Task: estimate the r2SCAN+U result for Ca4MnFe3O10 in P21/c.
Answer: formation energy from the elements -2.5 eV/atom

Task: estimate the r2SCAN result for double perovskite Cs2NaBiCl6.
Answer: formation energy from the elements -1.9 eV/atom